DFT results

r2SCAN+rVV10 gives a shorted capacitor of polar (Pca21) HfO2 (001) between W(110) electrodes (8 cation planes thick, bcc W strained to fit the film, abrupt single-domain model, polarization counted from cubic fluorite, polarized from bottom to top, with one O moved from the film's outermost layer into the electrode at the bottom interface, one per 79 Å², neutral cell) (remark: not checked against measurements) a relaxed d_min(vac–W) of 1.85 angstrom, a relaxed d_min(vac–O) of 2.44 angstrom, a relaxed d_min(vac–Hf) of 2.11 angstrom, an optimised nearest-neighbour separation of the displaced oxygen from tungsten of 2.02 angstrom and a distance from the moved O to the nearest O (after relaxation) of 2.54 Å.